Computed values

At the r2SCAN+U level, Ni(BF4)F(010) surface in C2/c (outermost layer 2 F, subsurface B) shows an empty surface states below conduction bottom of 0.55 eV and a tensile surface stress averaged over directions of 0.4 N/m.

According to r2SCAN+U, CoB4O7(110) surface in Cmcm (outermost layer BO, subsurface 3 O) has an empty surface states below conduction bottom of 0.79 eV and a tensile surface stress averaged over directions of 1.4 N/m.

At the r2SCAN+U level, wolframite-type NiWO4(010) surface (outermost layer 2 O, subsurface Ni) shows an empty surface states below conduction bottom of 0.18 eV and a tensile surface stress averaged over directions of 1.4 N/m.

According to r2SCAN, Sr4RhTaO8(110) surface in Cmmm (outermost layer half a layer of Rh, subsurface Sr) has an empty surface states below conduction bottom of 1.86 eV and a tensile surface stress averaged over directions of 0.1 N/m.